Computed values

Crystal; System; Theory; Remark; Energy barrier to polarisation reversal, ΔE_b [meV per formula unit]
vacancy-compensated, anion-doped Pca2₁ Hf₀.₅Zr₀.₅O₂ with N on 3.12% of anion sites and 1.56% of O sites empty; (111) film, 0% biaxial strain, one Hf₁₆Zr₁₆O₆₁N₂ SQS, lowest-barrier unconstrained switching path found, 32 f.u.; GGA-PBEsol; not checked against measurements; 43.0